DFT results

| Compound | Space group | System | Functional | Remark | Result | experiment |
|---|---|---|---|---|---|---|
| PdIBr | P42/n | - | r2SCAN | - | bulk elastic modulus 9 GPa | - |
| MoRe$_3$Os$_4$ | P-6m2, No. 187 | - | r2SCAN | - | formation energy from the elements -0.05 eV/atom | - |
| Pd$_4$Ag$_3$Cd | I4/mmm, No. 139 | - | PBEsol | - | ρ 11.35 g/cm³; energy relative to competing phases 18 meV/atom; DOS(E$_F$) 0.42 per eV per atom | - |
| NbVTe$_2$Cl$_6$O$_2$F$_8$ | Pm, No. 6 | - | r²SCAN+rVV10 | - | formation energy from the elements -2.10 eV/atom | - |
| CoRu$_2$B | Pnma, No. 62 | - | r2SCAN | - | total magnetic moment per atom 0.00 μB/atom | - |
| Ca$_3$YCuSi$_7$ | P-6m2, No. 187 | - | r2SCAN | - | cell volume per atom 19.7 Å³/atom | - |
| Cu3InS4 | I-42m | - | r²SCAN+rVV10 | - | optical transmission window width above the lowest-energy plasmon 0.54 eV; spectral width of the hyperbolic region 0.00 eV; CIE 1976 a,b chroma 20; L* 31; red–green coordinate a* 1; b* value -20 | - |
| ZnGaAsS | Pmm2, No. 25 | - | TASK | - | calculated energy difference ΔE$_g$ between the smallest direct and fundamental band gaps in TASK 0.00 eV | - |
| NaLaSn$_2$(P$_2$S$_6$)$_2$ | P1, No. 1 | - | HSE06 | - | calculated direct band gap 3.12 eV; calculated energy gap including spin-orbit interaction 2.89 eV | - |
| TaOBr$_2$ | Pmmn, No. 59 | - | vdW-DF-cx | - | ρ 6.50 g/cm³; energy relative to competing phases -11 meV/atom | - |
| AlNbO$_3$ (20-1) | C2/m, No. 12 | - | r2SCAN | - | surface energy γ 1.45 J/m² | - |
| BaLaMgTaO6 | C2/m | - | r2SCAN | - | cell volume per atom 13.1 Å³/atom | - |
| Ta5Nb2 | P6/mmm | (11-21) surface | r2SCAN | - | workfunction 3.84 eV | - |
| BiZr2O2 | I4/mmm | - | derived from Eliashberg theory (on r²SCAN's linear response, with PBEsol's spin-orbit correction) | - | J$_d$ (clean limit) 1 MA/cm² | - |
| In2Te3Se2 | C2/m | - | r²SCAN+rVV10 | - | shear modulus 18 GPa; Young's modulus E 42 GPa | - |
| Tl2AgAl3Si3O12 | Cc | - | r2SCAN | - | clamped-ion permittivity ε$_∞$ computed with the r2SCAN functional 2.61 | - |
| Ba$_3$PbTe$_4$ | Pmmm, No. 47 | temperature: 600, bands: hse06, doping: 21 | r²SCAN's bands fitted to HSE06's (with spin-orbit coupling) | - | band gap E$_g$ used in the calculation (HSE06 including spin–orbit interaction, overlap counted as negative) 1.62 eV | - |
| molybdenum(III) oxide | R-3c, No. 167 | temperature: 300 | Boltzmann equation in r²SCAN+U | without scattering by spins | average lattice thermal conductivity at 300 K from the Boltzmann transport equation with r2SCAN+U 30.00 W/(m K); lowest directional κ$_L$ at 300 K (r²SCAN+U) 24.5 W/(m K); r2SCAN+U Boltzmann-transport phonon thermal conductivity anisotropy factor (highest/lowest direction) at T = 300 K 1.68 | - |
| GaGe$_8$As | Imm2, No. 44 | temperature: 300 | r2SCAN | - | κ$_L$ along the highest-κ direction at 300 K (r2SCAN, BTE) 43.08 W/(m K); average LTC at 300 K excluding isotope scattering, from r2SCAN Boltzmann transport calculations 43.10 W/(m K); four-phonon scattering rate of heat-carrying phonons normalized to their total rate at 300 K (Boltzmann equation, r2SCAN functional) 7.7 %; Λ$_{50}$ at 300 K (phonon BTE, r2SCAN) 301.3 nm; lattice thermal conductivity κ$_a$ at 300 K from r2SCAN BTE calculations 43.08 W/(m K); b-axis lattice thermal conductivity at 300 K from the Boltzmann transport equation with r2SCAN 35.70 W/(m K) | - |
| defect chalcopyrite cobalt thiogallate (103) | - | - | r2SCAN | may be polar | surface energy γ 0.71 J/m² | - |
| GaSiPN4 | Cc | - | r2SCAN | - | total magnetic moment per atom 0.00 μB/atom | - |
| Mg5HgSi | P4/mmm | (112) surface | r2SCAN | - | workfunction 3.83 eV | - |
| barium hexafluoroplumbate | R-3, No. 148 | - | r2SCAN | - | calculated direct band gap 4.09 eV | - |
| water | C222$_1$, No. 20 | - | HSE06+D3 | - | calculated direct band gap 7.30 eV; ρ 1.17 g/cm³; energy relative to competing phases 64 meV/atom | H2O (hexagonal ice, P63/mmc): density 0.9167 g/cm³; H2O (ice, P63/mmc): optical gap 7.4 eV (ultraviolet absorption edge) |
| LiCuAs$_3$P | P2$_1$, No. 4 | - | r²SCAN+rVV10 | - | shear modulus 31 GPa; Young's modulus E 81 GPa | - |
| CaSn$_2$(OH)$_6$ | R-3, No. 148 | - | r2SCAN | - | cell volume per atom 12.9 Å³/atom | - |
| Mg2SeS | R-3m | - | r²SCAN+rVV10 | - | formation energy from the elements -1.55 eV/atom | - |
| KBiTe$_2$ | R-3m, No. 166 | temperature: 600, bands: hse06, carriers: holes, doping: 19 | AMSET without the carriers' screening of phonons (r²SCAN's bands fitted to HSE06's, with spin-orbit coupling) | - | AMSET-predicted Seebeck coefficient α at n$_h$ = 10¹⁹ cm⁻³ and T = 600 K 535 uV/K; p-type PF_max (AMSET, 600 K) 7.1 μW/(cm K²); peak thermoelectric power factor (PF) for holes along the most favorable axis calculated with AMSET at 600 K 10.1 μW/(cm K²); AMSET peak σS² along the most favorable axis divided by σS² along the least favorable axis at equal p-type doping and 600 K 8.5; peak p-type ZT at 600 K with an assumed lattice thermal conductivity 0.37 | - |
| BaAg$_8$ | Cmmm, No. 65 | - | r2SCAN | - | cell volume per atom 21.6 Å³/atom | - |
| Na$_2$TaNbO$_4$ | Pmma, No. 51 | - | r2SCAN | - | κ$_L$ along the highest-κ direction at 300 K (r2SCAN, BTE) 41.93 W/(m K) | - |
| Na$_2$TlW$_2$Mo$_2$O$_{12}$ | P4$_2$/nnm, No. 134 | - | PBEsol | - | shear modulus 112 GPa; Young's modulus E 284 GPa | - |
| Cu2Ga2Se3S | C2 | - | HSE06 | - | formation energy from the elements -0.66 eV/atom | - |